Calculated properties

When gaseous InH(NMe2) (name: (dimethylamido)hydridoindium) is calculated with binary-encounter-Bethe (BEB) theory on G0W0 levels//ωB97X-D3(BJ) (remark: not checked against measurements), the total ionization cross section at an incident electron energy of 50 eV is 13.4 Å², the total ionization cross section at an incident electron energy of 70 eV is 14.0 Å², the total ionization cross section at an incident electron energy of 100 eV is 13.6 Å², the total ionization cross section at an incident electron energy of 200 eV is 10.9 Å², the total ionization cross section at an incident electron energy of 500 eV is 6.50 Å² and the total ionization cross section at an incident electron energy of 1000 eV is 3.99 Å².

When an O atom (bonded to 3 In and 1 Zn at 1.94 to 2.26 Å) in amorphous phase of In-Ga-Zn-O with 2:3:1 cation stoichiometry (quenched sample no. 3, free of defects) is calculated with r2SCAN with semicore states (remark: such values missed their lab check; a learned potential made the glass), the C_Q(¹⁷O) is -0.91 MHz.

We ran DD-PBE0 on HSE06 geometries on substitutional gallium complexed with substitutional gold in Si (charge -1, spin 1/2, about Cs symmetry, nucleus: Si with 4 Si at 2.32 to 2.36 Å, 4.69 Å from the atom with the most spin, mean of 2 alike) and found that its spin-up minus spin-down electron count in the atom's Voronoi cell is 0.016 electrons.

When an O atom (bonded to 1 In and 2 Ga; 2.89 Å from the defect) at an O vacancy (charge +2; the missing O was bonded to 4 In; nearest metals In at 2.3 Å, In at 2.4 Å, In at 2.6 Å, In at 2.7 Å and Ga at 3.3 Å) in amorphous phase of In-Ga-Zn-O with 3:2:1 cation stoichiometry is calculated with r2SCAN meta-GGA (remark: not checked against measurements; a learned potential made the glass; the structure isn't a minimum in HSE06; without the cell's charged background, about 0.2 eV higher per unit of positive charge; with the core hole its sign may differ), the initial-state ΔBE(O 1s) vs. the O mean in the defect-free film is -0.01 eV and the initial-state ΔBE(O 1s) vs. the same atom without the defect is -0.10 eV.

We ran PBE0-D3(BJ) on r2SCAN+rVV10 geometries on the reaction Si-O + CH3OH → Si-OCH3 + H-O of one molecule with one Si-O bond in glassy phosphosilicate network of composition Si32P4O74 with 0.125 P atoms per Si (scission of a representative 1.61 Å bond, with 4 O around the attacked silicon and 2 Si subtending 132° at the leaving oxygen) (remark: barely checked against measurements; the glass is a bond-switching model; probably about 0.2 eV too low, to judge by coupled cluster on molecules) and found that its saddle-point energy (isolated molecule + pristine glass taken as zero) is 1.83 eV and its activation energy relative to the molecule's lowest-energy state next to the bond is 2.36 eV.

We ran HSE06 hybrid DFT on substitutional antimony on the nitrogen site in aluminum nitride (AlN) (charge -1, spin 1/2, about Cs symmetry, nucleus: N with 4 Al at 1.84 to 1.90 Å, 3.22 Å from the atom with the most spin) and found that its a_iso(¹⁴N) is 31.9 MHz, its ¹⁴N dipolar HFCC A_dip (A∥ = A_iso + 2A_dip) is 2.07 MHz, its ¹⁴N NQCC is -0.32 MHz, its EFG asymmetry (V_xx − V_yy)/V_zz is 0.34, its spin-up minus spin-down electron count in the atom's Voronoi cell is 0.059 electrons and its PAW-sphere s spin population of the atom is 0.010 electrons.

When an isolated Cl atom on unsupported monolayer WSe2 (1H phase) with one upper-surface Se vacancy is calculated with r2SCAN+rVV10 (remark: r2SCAN+rVV10 missed the one such barrier measured; bonds of the sheet break open), the TS energy for crossing the sheet (free-atom reference) is 4.09 eV, the transition-state energy for passing through the sheet, relative to ½ Cl2 is 5.38 eV and the TS energy for passing through the layer relative to the pristine-layer adatom is 5.05 eV.

We ran r2SCAN+rVV10 on the band of the bend of OH bonded to Hf and Si (mixed with the Si-O stretch of OH bonded to Si; bend of OH bonded to Si; the higher in wavenumber of 2 such; 2 modes per cell) at the reacting site before the step Hf-O-H* + ZrCl4 → Hf-O-ZrCl3* + HCl (earlier: HfCl4 binds at O-H and loses Cl as HCl, then H2O replaces the grafted group's Cl with OH, releasing HCl (three times)) on (101)-oriented alpha-cristobalite SiO2 with 4.9 Q3 Si-OH surface sites per nm² (cell covering 1.6 square nanometres) and found that its contribution of the assigned motion to the band is 34 %.

We ran HSE06 on r2SCAN geometries on a Zn atom (bonded to 4 O; 3.68 Å from the defect) at an O vacancy (charge 0; the missing O was bonded to 3 Ga; nearest metals Ga at 1.6 Å, Ga at 1.7 Å, Ga at 2.4 Å, Zn at 3.0 Å and Zn at 3.4 Å) in amorphous oxide of Ga and Zn in the atomic ratio 1:1 (remark: such values missed their lab check; a learned potential made the glass; the sign means little, as η is near 1) and found that its ⁶⁷Zn quadrupolar coupling constant C_Q is 28.8 MHz.

We ran optB88-vdW//rev-vdW-DF2 on SiH2I2* → SiHI2* + H* on O-precovered, Si-terminated Mo3Si(110) (17.0 O/nm²) (1.35 nm² of surface per periodic cell) (remark: the same calculation in rev-vdW-DF2 missed its lab check on clean surfaces' barriers; the layer has a lower arrangement that the search missed; the barrier may be too high, as the path starts above the reactants' lowest state; the saddle has no imaginary mode on a rigid slab; the surface itself rearranges; counts from the reactant's rearranged layer; the top may be too high, as its layer is in a higher form than the reactant's; the search may have missed a lower arrangement of the layer; may include a further rebuilding of the surface; the saddle is mainly another motion than the bond's breaking; it binds differently on the clean surface) and found that its transition-state energy relative to that on the clean surface, both referenced to the gas phase is 1.54 eV.

We ran HSE06 on r2SCAN geometries on a Zn atom (bonded to 4 O; 3.05 Å from the defect) at an O vacancy holding one H (charge -1; as H on metal; the missing O was bonded to 1 In, 1 Ga and 1 Zn; nearest metals Zn at 1.5 Å, Ga at 1.8 Å, In at 2.0 Å, Ga at 2.7 Å and Zn at 3.5 Å) in amorphous phase of In-Ga-Zn-O with 2:1:1 cation stoichiometry (remark: such values missed their lab check; a learned potential made the glass; the structure isn't a minimum in HSE06; it may ionize in a larger cell; metals trap two of the electrons, and in HSE06 such forms are almost never as stable as charge +1) and found that its ⁶⁷Zn quadrupolar coupling constant C_Q is 22.0 MHz.

When Si3H8(ads) → SiH3SiHSiH3(ads) + H(ads) on Ni-terminated δ-Ni2Si(100) (axes b < a < c), Cl-precovered at 5.7 nm⁻² (1.05 nm² of surface per periodic cell) is calculated with harmonic transition-state theory on r2SCAN+rVV10//rev-vdW-DF2 (remark: the same calculation in rev-vdW-DF2 missed its lab check on clean surfaces' barriers), the log10 of the reverse rate constant in s⁻¹ at 300 °C, per site at unit coverages is 6.2 and the log10(reaction probability per collision from the gas) at 300 °C, site blocking by the layer ignored is 0.0.

When wurtzite-type ZnO with lithium substituted on 8.33% and scandium on 8.33% of the cation sites (0 GPa, one Zn40Li4Sc4O48 quasirandom supercell, spatially uniform +P to −P switching through P6_3/mmc) is calculated with DFT (PBEsol) (remark: not checked against measurements), the polarization switching barrier is 62.3 meV per formula unit, the ΔE between final and initial polarization states, E_final − E_initial, with dopants kept on their original sites is -0.2 meV per formula unit and the spontaneous polarisation along c, taken as half the switched charge is 78.0 μC/cm2.

When the gas-phase protolysis Ru(CH3)Cp(CO)2 + N2H4 → Ru(NH2NH)(CH3)(CO)2 + CpH is calculated with ωB97X-D3(BJ), the d(Ru–N) of the new bond in the first product is 1.99 Å, the MBO(Ru–N) for the new bond in the first product is 1.11, the Hirshfeld charge of Ru in the first product is 0.35 e, the H-C bond length in the second product (bond formed by the reaction) is 1.11 Å and the Mayer bond order (MBO) of the newly formed H–C bond in the second product is 0.92.

When Ni(tmeda)Cl2* + AlI3* → Ni(tmeda)Cl* + AlClI3* over Al-terminated Ni2Al3(10-11) (tmeda: tetramethylethylenediamine) is calculated with optB88-vdW//rev-vdW-DF2 (remark: this method puts whole depositions too far uphill; an adsorbate has partly split), the reaction energy E_rxn, non-interacting separate adsorbates is -0.06 eV.

We ran r2SCAN on r2SCAN+rVV10 geometries on a slab model of the orthorhombic Pca21 HfO2 (100) surface (free-standing, 6 cation layers) (clean 1×2 slab, polar direction c, 1 V_O and 1 substitutional Mg on Hf sites per 51 Å² cell, dopants in cation layer 1 (surface)) (remark: the same calculation in r2SCAN+rVV10 missed its lab check; the doped film is only metastable; the doped film is only metastable with the dopants in the middle; includes a rearrangement of a face with the dopants in the middle) and found that its E_seg, energy with the dopant at the segregated site minus that with it at the film center is -1.295 eV per Mg.

We ran ωB97M-V/SMD//B3LYP-D4 on Zn-O bond cleavage in Zn(OH)(H2O)2-OGa(OH)2(H2O) (a cluster model for In, Ga, Zn or Sn oxides such as IGZO or ITO) by HF2⁻ in aqueous solution (3 additional explicit H₂O, etchant at 1 mol L⁻¹, path starting with binding of the new group at the metal center) (remark: this method missed its lab check; the change with temperature is unreliable; another path, with a much lower barrier, may be taken instead; rough, as its top isn't a saddle; the metal has fewer neighbors than in many solids, so may react far more easily than its film; the metal may hold too few waters; ωB97M-V's barriers on metals are below measured ones; forms with a further bridge, which can be much lower, were left out) and found that its largest free energy barrier at 80 °C measured from the reactants or any preceding minimum is 26.4 kJ/mol and its per-bond log10 TST rate (rate in s⁻¹) for 1 M etchant at T = 80 °C is 9.0.

We ran binary-encounter-Bethe (BEB) theory on G0W0 levels//ωB97X-D3(BJ) on gaseous InCl3(NCMe) (name: (acetonitrile)trichloroindium) (remark: not checked against measurements) and found that its electron energy E_max at peak ionization cross section is 72 eV.

We ran r2SCAN+rVV10//rev-vdW-DF2 on SiH3Cl(ads) → SiH3(ads) + Cl(ads) on Me-amd-precovered (3.2 nm⁻²) Co/Si-terminated CoSi(100) (1.56 nm² cell, Me-amd: N,N'-dimethylacetamidinate) (remark: the same calculation in rev-vdW-DF2 missed its lab check on clean surfaces' barriers; the layer has a lower arrangement that the search missed; the slab's lower magnetic state isn't used; the clean surface's cell may differ in width) and found that its transition-state energy relative to that on the clean surface, both referenced to the gas phase is 1.25 eV.

When substitutional iron on the gallium site complexed with substitutional beryllium on the gallium site in gallium nitride (GaN) (charge -1, spin 5/2, about C1 symmetry, nucleus: Ga with 4 N at 1.94 to 1.96 Å, 3.21 Å from the atom with the most spin, mean of 2 alike) is calculated with DD-PBE0 on HSE06 geometries, the ⁶⁹Ga nuclear quadrupole coupling eQV_zz/h is 2.50 MHz and the spin-up minus spin-down electron count in the atom's Voronoi cell is 0.009 electrons.

When a C atom (bonded to O and 2 C, and to Cu of the surface; C-O 1.44 Å, C-C 1.47 to 1.51 Å, C-surface Cu 2.00 Å) of intact adsorbed hexafluoroacetylacetone (enol) on adsorbate-free Cu(100) (adsorbed at a surface density of 0.99 × 10¹⁴ per cm²) is calculated with RPBE ΔSCF on r2SCAN+rVV10 geometries (remark: its lab check passed, but had no case like this), the E_B(C 1s) (E_F = 0, calibrated to one experimental line) is 285.42 eV.

When substitutional nitrogen on the oxygen site in hexagonal La2O3 (charge +4, at a 4-fold site of O, C1 but nearly Cs symmetry, local vibrational mode: the highest of 3) is calculated with r2SCAN meta-GGA (remark: its lab check passed, but had no case like this), the harmonic ¹⁴N → ¹⁵N isotope shift for the defect N atom is -21.0 cm⁻¹.

When a Ga atom (bonded to 4 O; 3.30 Å from the defect) at an O vacancy with one H 3.8 Å away (charge -1; as H on metal; the missing O was bonded to 3 Ga; the metals nearest to the vacant site are Ga at 1.4 Å, In at 2.1 Å, Zn at 2.4 Å, Ga at 3.3 Å and Ga at 3.4 Å) in amorphous phase of In-Ga-Zn-O with 1:3:2 cation stoichiometry is calculated with r2SCAN meta-GGA (remark: such values missed their lab check; a learned potential made the glass; metals trap two of the electrons, and in HSE06 such forms are almost never as stable as charge +1), the ⁷¹Ga C_Q is -13.6 MHz and the electric-field-gradient (EFG) asymmetry η is 0.20.

When the hydrogen interstitial complexed with substitutional carbon on the nitrogen site in β-Si3N4 (N site with Si coordination number 3 and average bond distance 1.74 Å, supercell moment 1 μB for charge -1, 0 μB for charge -2, metastable atomic arrangement for charge -2) is calculated with r2SCAN + one-dimensional multiphonon theory with HSE06 coupling (remark: one charge is never the lowest (negative U); the pair isn't bound at some charges; from an extrapolated curve; other routes probably dominate; such values missed their lab check badly, and real capture can be far faster), the σ_p (direct multiphonon, 300 K, q = -2) is 3.1e-23 cm².

When a polar o-phase (Pca21) Hf0.5Zr0.5O2 (001) layer between two grounded Si-terminated CoSi2 (001) contacts (8 cation planes thick, ordered alloy, fluorite-type CoSi2 strained to fit the film, abrupt single-domain model, polarization counted from cubic fluorite, with 1/2 O removed and 1/2 F added for each outermost cation at its top interface, polarized toward the top interface) is calculated with RPBE on r2SCAN+rVV10 geometries (remark: not checked against measurements; the electrode is strained by up to 5.1%; includes any change in the interface's reconstruction), the energy change from the stoichiometric interface (relative to O2 and F2 at 0 K, uncorrected) is 0.31 eV per O replaced.

When an O atom (bonded to 1 H at 0.97 Å and 2 Hf at 2.10 to 2.17 Å; bonded to the added H; 1.1 Å into the amorphous HfO2 from the interface) at Cl on S's site with added H (charge +1; spin moment 1 μB; 0.6 Å into the monolayer MoS2 from the interface) in a stack of amorphous HfO2/monolayer MoS2 stack is calculated with r2SCAN ΔSCF on HSE06+D3(BJ) geometries (remark: atoms' shifts narrowly missed their lab check; one small model of the interface; the mean of any spin-split line), the ΔE_B(O 1s) relative to the same atom in the defect-free system is 2.62 eV.

We ran r2SCAN+rVV10 on wurtzite BeO with Zn on 16.7% of the cation sites (stress-free, one quasi-random Be40Zn8O48 cell, lowest unconstrained path found for polarization reversal in 48 formula units) (remark: not checked against measurements) and found that its polarization switching barrier is 59.2 meV per formula unit.

We ran r2SCAN meta-GGA on an O atom (bonded to 2 In and 2 Ga; to 2 In and 1 Ga without the defect; 2.93 Å from the defect) at an O vacancy holding two H (charge 0; as two H on metals; the missing O was bonded to 1 In, 1 Ga and 1 Zn; nearest metals Ga at 1.7 Å, Zn at 2.0 Å, In at 2.6 Å, Zn at 3.0 Å and In at 3.6 Å) in low-density amorphous InGaZnO4 (5.24 g/cm³) (remark: such values missed their lab check; a learned potential made the glass; includes a lasting rearrangement of the glass; the sign means little, as η is near 1) and found that its C_Q(¹⁷O) is 2.45 MHz and its electric-field-gradient (EFG) asymmetry η is 0.90.

We ran r2SCAN meta-GGA on an O atom (bonded to 2 Ga and 1 Zn; 3.52 Å from the defect) at interstitial H (charge +1; as a hydroxyl; nearest metals Ga at 2.3 Å, Ga at 2.4 Å, In at 2.8 Å, Ga at 2.9 Å and In at 3.0 Å) in amorphous phase of In-Ga-Zn-O with 1:2:1 cation stoichiometry (remark: not checked against measurements; a learned potential made the glass; includes a lasting rearrangement of the glass; without the cell's charged background, about 0.2 eV higher per unit of positive charge; with the core hole its sign may differ) and found that its initial-state ΔBE(O 1s) vs. the O mean in the defect-free film is -0.15 eV and its initial-state ΔBE(O 1s) vs. the same atom without the defect is 0.19 eV.

We ran r2SCAN meta-GGA on tellurium replacing arsenic at the gallium core of the Lomer edge dislocation in gallium arsenide (GaAs) (F-43m) (Burgers vector 1/2⟨110⟩, line along ⟨110⟩, glide plane (001), core structure: 5/7 ring, one defect per 16.0 Å of line) (remark: this method missed its lab check in Si; the clean dislocation would itself be charged; includes the potential of a charged line, which depends on the cell; the crystal between the cell's cores is strongly sheared) and found that its E_b to the dislocation (q = +1, E_b > 0 attractive) is 0.82 eV.

We ran harmonic transition-state theory on RPBE//rev-vdW-DF2 on the reaction vtms* → Si(CH3)3* + CH2CH* on Al/Cu-terminated θ-CuAl2(101) (vtms: vinyltrimethylsilane, SiC5H12) (remark: the surface itself rearranges) and found that its log10 of the reverse rate constant in s⁻¹ at 300 °C, per site at unit coverages is -0.1 and its log10 of the probability of reaction per surface impingement from the gas at 300 °C is -19.7.

When the reaction Ti-O + NH3 → Ti-NH2 + H-O of one molecule with one Ti-O bond in amorphous SrTiO3 network (at one 1.77 Å bond picked for a low transition state, with the attacked Ti bonded to 5 O, and the leaving O to 1 Ti and 3 Sr at angles of 91°, 100° and 147° to the bond, at the transition state) is calculated with r2SCAN+rVV10 (remark: a learned potential made the glass; other bonds change too; the attacked bond doesn't fully break), the imaginary-mode wavenumber with the rest of the host held rigid is 884 cm⁻¹, the separation between the Ti under attack and the departing O is 1.99 Å, the distance between the attacked Ti and the N of the molecule is 2.48 Å, the d(N_molecule–H_transferred) is 1.27 Å and the O(leaving)–H(transferred) distance is 1.26 Å.